First-principles data

Formula, Space group, Case, Method, Remark, Result
Ni2Si, Pnma, "H migration by the interstitial mechanism, at the highest saddle for diffusion in three dimensions, H next to 3 Ni and 1 Si", r²SCAN, -, shortest H-Ni distance 1.55 Å; shortest H-Si distance 1.71 Å; distance of H from the nearest ideal Ni site 1.33 Å; length of H's hop 1.98 Å
gas-phase dissociative electron attachment e⁻ + OPh → Ph + O⁻, -, parent molecule: phenoxyl radical, PBE0-D3(BJ)//ωB97X-D3(BJ), not checked against measurements, thermochemical threshold energy at 0 K 4.07 eV
bare Cu(111), -, "(cyclopentadienyl)tris(dimethylamido)hafnium adsorbed on a full inhibitor layer of 2,2,6,6-tetramethyl-3,5-heptanedione (enol) (bound by Hthd → C11H19O2* + ½ H2; 1.3 per nm²), 1.48 nm² cell", transition-state theory on optB88-vdW//r²SCAN+rVV10, "not checked against measurements; the inhibitors move aside, over an unknown barrier; with estimated vibrations", Arrhenius activation energy of molecular desorption (250 °C) 1.12 eV; log10 of the rate constant of molecular desorption in s⁻¹ (150 °C) 5.7; log10 of the rate constant of molecular desorption in s⁻¹ (250 °C) 8.3; log10 of the rate constant of molecular desorption in s⁻¹ (350 °C) 10.0
clean monoclinic ZrO2(-111) surface, -, "surface O atom (bonded to H and 2 Zr; 0.1 Å above the adsorbate-free surface's top heavy atom) beside reacted HCl (split into Cl (on Zr) and H (on O)), coverage 0.75 per nm²", PBEsol ΔSCF on r²SCAN+rVV10 geometries, "its lab check passed, but had no case like this; other products may be lower", "core-level O 1s binding energy (from the vacuum level of the adsorbate-free surface, calibrated to one measured line) 536.76 eV; core-level O 1s binding-energy shift (relative to the substrate's own line) 1.42 eV"
the gas-phase abstraction Rh(Me-amd)(CO)2 + H → Rh(CH3NC(CH2)NCH3)(CO)2 + H2, -, "Me-amd: N,N'-dimethylacetamidinate", ωB97M-V//ωB97X-D3(BJ), this method missed its lab check on transition metals' reaction enthalpies, reaction enthalpy at 298 K -26.7 kJ/mol; Gibbs energy of reaction at 100 °C and 1 bar -30.2 kJ/mol; Gibbs energy of reaction at 200 °C and 1 bar -31.8 kJ/mol; Gibbs energy of reaction at 300 °C and 1 bar -33.6 kJ/mol; Gibbs energy of reaction at 400 °C and 1 bar -35.5 kJ/mol
"GaN(0001), with OH on three in four of the top Ga atoms and H2O on the rest", -, "reaction O-H* + HfCl4 → O-HfCl3* + HCl (first ligand exchange), 1.05 nm² cell", transition-state theory on HSE06-D3(BJ)//r²SCAN+rVV10, r2SCAN+rVV10 missed its lab check on barriers; other bonds change too; the polar slab has an unscreened field, "log10 of the rate constant of crossing the barrier in s⁻¹ (from the adsorbed state, 100 °C) -2.8; log10 of the rate constant of crossing the barrier in s⁻¹ (from the adsorbed state, 200 °C) 0.4; log10 of the rate constant of crossing the barrier in s⁻¹ (from the adsorbed state, 300 °C) 2.5; log10 of the rate constant of crossing the barrier in s⁻¹ (from the adsorbed state, 400 °C) 4.0"
"methylated amorphous SiO2 as a model for SiOCH, with 2.8 Si–CH3 nm⁻² and 1.4 OH nm⁻²", -, "reaction C4H7O2* + H* → nPrCOOH at a full inhibitor layer of butanoic acid (bound by nPrCOOH + OH* → C4H7O2* + H2O; 0.7 per nm²), 1.45 nm² cell", r²SCAN+rVV10, this method missed its lab check on layers' densities and losses; one patch of a glass that a learned potential made; the products lie above the transition state; the saddle may be that of another motion; the slab may have a lower form, activation barrier 0.63 eV
HfO2 (amorphous), -, "one Ar atom, at one cell's bottleneck, in a ring of 4 Hf and 4 O atoms, centred 1.78 Å from the nearest atom of the undisturbed glass, closest contact Ar to O 2.40 Å", PBE0-D3(BJ) on r²SCAN+rVV10 geometries, not checked against measurements; a learned potential made the glass; bonds of the glass change; a lower path may be missing, "barrier to permeation (highest point of the easiest path through the glass, relative to the free gas) 5.16 eV; barrier to diffusion (highest point of the easiest path through the glass, relative to the lowest site) 3.51 eV"
c-Si, -, "(Ni_i + Zn_Si) complex, net spin 2 μB at charge 0 and 1 μB at charge -1", DD-r²SCAN, "the spin is unsure; such barriers missed their lab check, and real ones can be far lower", Marcus capture barrier (electron capture at charge 0) 0.34 eV; Marcus capture barrier (hole capture at charge -1) 1.11 eV
gaseous SiCl3(O2CH)⁺, -, "doublet, cation of: trichloro(formato)silane", ωB97X-D3(BJ), -, smallest Cl-Si-O angle 51 degrees; largest Cl-Si-O angle 122 degrees; O-Si-O angle 47 degrees
a-In–Ga–Zn–O with cation ratio In:Ga:Zn = 2:1:1, -, "O atom (bonded to 3 In and 1 Ga at 1.83 to 2.58 Å), defect-free, quenched sample 5", HSE06 on r²SCAN geometries, such values missed their lab check; a learned potential made the glass, quadrupole coupling C_Q of ¹⁷O 3.96 MHz
H2 adsorbed on Rh(111) precovered with 13.9 H per nm², -, 1.01 nm² cell, rev-vdW-DF2, -, net Bader charge on the adsorbate 0.03 e; work function change on adsorption -0.21 eV; highest harmonic wavenumber of the adsorbate 2137 cm-1
"Ta-substituted SnO2 (P42/mnm, Sn-site dopant fraction x = 6.25%, N_Ta = 1.7×10²¹ cm⁻³)", -, "periodic array of neutral dopants, at the undoped r2SCAN lattice, no spin-orbit coupling", LAK on r²SCAN geometries, "not checked against measurements; dopant states pin the Fermi level, so the carrier count is an estimate", "dopant scattering potential for electrons (rms matrix element times cell volume, between states 0.82 Å⁻¹ apart and 1.90 eV from the band edge) 37 eV Å³"
H/Ge(100)-(2×1) with H-Ge-Ge-H dimers, -, "etch step (*Ge)2(*GeH)GeF + HF(g) → (*Ge)2GeF2 + *GeH2 (HF breaking the Ge-Ge dimer bond), 1.28 nm² cell", transition-state theory on r²SCAN+rVV10, this method missed its lab check on barriers, "log10 of the rate of crossing the barrier in s⁻¹ (from the gas at 1 Torr, per free site, 25 °C) -11.8; log10 of the rate of crossing the barrier in s⁻¹ (from the gas at 1 Torr, per free site, 250 °C) -5.2; log10 of the rate of crossing the barrier in s⁻¹ (from the gas at 1 Torr, per free site, 600 °C) -1.7; log10 of the rate constant of crossing the barrier in s⁻¹ (from the adsorbed state, 25 °C) -10.0; log10 of the rate constant of crossing the barrier in s⁻¹ (from the adsorbed state, 250 °C) -0.2; log10 of the rate constant of crossing the barrier in s⁻¹ (from the adsorbed state, 600 °C) 5.0"
clean TiN(100), -, "H2O adsorbed on a full inhibitor layer of pyridine (bound by pyridine → C5H4N* + ½ H2; 4.5 per nm²), 1.78 nm² cell", transition-state theory on r²SCAN+rVV10, this method missed its lab check on layers' densities and losses, Arrhenius activation energy of molecular desorption (250 °C) 0.90 eV; log10 of the prefactor of molecular desorption in s⁻¹ (250 °C) 16.6; log10 of the rate constant of molecular desorption in s⁻¹ (150 °C) 5.8; log10 of the rate constant of molecular desorption in s⁻¹ (250 °C) 7.9; log10 of the rate constant of molecular desorption in s⁻¹ (350 °C) 9.2; log10 of the rate constant of molecular desorption in s⁻¹ (450 °C) 10.2
gas-phase dissociation TiF4(C2H4)⁺ (in loosely held pieces) → TiF4⁺ + C2H4, -, -, ωB97M-V//ωB97X-D3(BJ), not checked against measurements, dissociation energy at 0 K 4.48 eV
amorphous Al2O3 with 7.2 OH per nm², -, "reaction O-[C4H12NSi]* + MoOF4 → O-MoOF3* + [C4H12NSi]F at a full inhibitor layer of bis(dimethylamino)dimethylsilane (bound by SiMe2(NMe2)2 + H* → SiC4H12N* + C2H7N; 1.8 per nm²), 1.11 nm² cell, gas at 10 Pa", transition-state theory on optB88-vdW//r²SCAN+rVV10, "not checked against measurements; from a constrained structure, not a true saddle; one patch of a glass that a learned potential made; other bonds change too; the slab has a lower form; with estimated vibrations", log10 of the rate constant of the reaction from the adsorbed state in s⁻¹ (400 °C) 1.3
amorphous SiOₓ with x = 1.75 (modelled as Si40O70), -, "reaction Si-Si + H2O → Si-OH + H-Si of one molecule with one Si-Si bond, at one 2.29 Å bond picked for a low transition state and as typical, with the attacked Si bonded to 3 O and 1 Si, and the leaving Si to 3 O and 1 Si at angles of 100°, 109° and 120° to the bond", r²SCAN+rVV10, this method missed its lab check on reaction energies; the glass is a bond-switching model, "free energy of reaction (each gas at 1 bar, 25 °C) 0.67 eV; free energy of reaction (each gas at 1 bar, 400 °C) 1.33 eV; free energy of reaction (each gas at 1 bar, 900 °C) 2.16 eV"
sphalerite ZnSe, -, Si_i center, r²SCAN with HSE06 band edges, a lower state may be missing; a charge may not be stable; such peaks were too low in GaN, emission peak if radiative (hole capture at charge +1) 0.65 eV
gas-phase dissociative electron attachment e⁻ + Zr(CH2Ph)Cl3 → Zr(CH2Ph)Cl2 + Cl⁻, -, -, PBE0-D3(BJ)//ωB97X-D3(BJ), not checked against measurements, thermochemical threshold energy at 0 K 1.17 eV
reaction I2* → 2 I* on Ru/Si-terminated CsCl-type RuSi(110), -, -, rev-vdW-DF2, "this method missed its lab check; no saddle, as the path falls straight to the products; a reactant or product has no intact minimum", energy of the proposed path's top relative to the gas-phase reactant -2.09 eV
neutral F atom interacting with a neutral In atom in vacuum, -, "lowest electronic state found, relative to the separate atoms", scalar-relativistic MP2, not checked against measurements, interaction energy (1.1 Å apart) 42.22 eV; interaction energy (1.2 Å apart) 23.39 eV; interaction energy (1.3 Å apart) 11.45 eV; interaction energy (1.4 Å apart) 4.049 eV; interaction energy (1.5 Å apart) -0.448 eV; interaction energy (1.6 Å apart) -3.111 eV
the reaction TaH2* → TaH* + H* on N-terminated ε-TaN(10-11), -, -, optB88-vdW//rev-vdW-DF2, this method puts whole depositions too far uphill, reaction energy (each species adsorbed separately) 0.03 eV
a 4-layer stack of BN in Ab Bc Ab Bc stacking, -, "sites lettered from the bottom, anions in capitals, doped by two symmetric gates, carriers at 300 K, atoms held fixed", rev-vdW-DF2, not checked against measurements, share of the carriers on layer 3 from the bottom with 1×10¹³ holes per cm² 0.30; share of the carriers on layer 4 from the bottom with 1×10¹³ holes per cm² 0.15; share of the carriers on layer 1 from the bottom with 0.3×10¹³ holes per cm² 0.55; share of the carriers on layer 2 from the bottom with 0.3×10¹³ holes per cm² 0.07; share of the carriers on layer 3 from the bottom with 0.3×10¹³ holes per cm² 0.31; share of the carriers on layer 4 from the bottom with 0.3×10¹³ holes per cm² 0.07
gaseous ReH4, -, name: rhenium tetrahydride, ωB97X-D3(BJ), -, Hirshfeld charge on the Re atom 0.33 e; Hirshfeld charge on each H atom -0.08 e; Hirshfeld spin population on the Re atom 0.97; Hirshfeld spin population on each H atom 0.01
beta-Si3N4 (0001) with 6.0 OH and 6.0 NH groups per nm², -, "reaction O-H* + Ru(tmm)(CO)3 → O-Ru(CO)3(tmm·H)* (Ru(tmm)(CO)3 = tricarbonyl(trimethylenemethane)ruthenium) at a full inhibitor layer of (dimethylamino)trimethylsilane (bound by SiMe3(NMe2) + H* → SiC3H9* + C2H7N; 2.0 per nm²), less one molecule per cell,, 1.50 nm² cell, gas at 10 Pa", transition-state theory on optB88-vdW//r²SCAN+rVV10, "not checked against measurements; the product can fall back, so it assumes a further step that takes 1 s; the slab has a lower form; with estimated vibrations", "log10 of the net rate per site in s⁻¹, ignoring competing reactions (150 °C) -7.0; log10 of the net rate per site in s⁻¹, ignoring competing reactions (250 °C) -7.3; log10 of the net rate per site in s⁻¹, ignoring competing reactions (350 °C) -8.4"
gas-phase reaction e + SiH(CF3) → Si(CF3)⁺ + H + 2e with rearrangement of the fragment ion, -, -, r²SCAN-D4//ωB97X-D3(BJ), not checked against measurements, thermochemical threshold energy at 0 K 9.88 eV
"bare NiSi(010), in the setting Pnma, whose b is the shortest axis", -, "Cl atom (in BCl2; bonded to B, and to Ni of the surface) of reacted BCl3 (split into BCl2 (on Ni and Si) and Cl (on Si)), coverage 0.89 per nm²", r²SCAN on r²SCAN+rVV10 geometries, "the thin slab distorts; the surface is metastable, as it has a lower form; other products may be lower", "Bader charge of Cl (ground state) -0.64 e; Bader charge of Cl (with the core hole, counting its charge) -0.06 e; adsorbate's gain of Bader electrons with the core hole (which overstates the charge transfer) 0.81"
aqueous-phase ligand exchange equilibrium [Co(NH3)3(H2O)3]³⁺ + NH3 ⇄ [Co(NH3)4(H2O)2]³⁺ + H2O, -, -, ωB97M-V/SMD//B3LYP-D4 with no outer waters, this method missed its lab check; the method's mean absolute error on like measurements is 8.1 log units; a species may have a lower form, log10 of the binding constant at 25 °C 8.7; standard Gibbs energy of reaction at 25 °C -49.5 kJ/mol
gaseous YH(OEt)2, -, name: diethoxohydridoyttrium, ωB97X-D3(BJ), -, Y-H distance (center to ligand) 2.042 Å; Y-O distance (center to ligand) 2.018 Å; H-Y-O angle 120 degrees; O-Y-O angle 121 degrees
Re(0001) + 1.0 Br nm⁻² (terrace), -, "etch step *Re + *Br → ReBr(g) (the Re is an adatom, and takes Br from the terrace), 1.05 nm² cell", r²SCAN+rVV10, not checked against measurements; the open-shell product is less sure, "overall barrier (largest rise from any state to a later one, desorption included) 6.73 eV"
A-La2O3, -, "Y_La center, in its lowest form at each charge", HSE06, the supercell may bias an open shell's anisotropy; not checked against measurements, transition level above the valence band top at a hydrostatic volume change of -1.5% (+1/0) 0.400 eV; transition level above the valence band top at a hydrostatic volume change of +1.5% (+1/0) 0.498 eV; transition level above the valence band top at +2% biaxial strain in the (001) plane (+1/0) 0.493 eV; transition level above the valence band top at -1% strain under uniaxial stress along [100] in the most favourable orientation (+1/0) 0.401 eV; transition level above the valence band top at +1% strain under uniaxial stress along [100] in the most favourable orientation (+1/0) 0.442 eV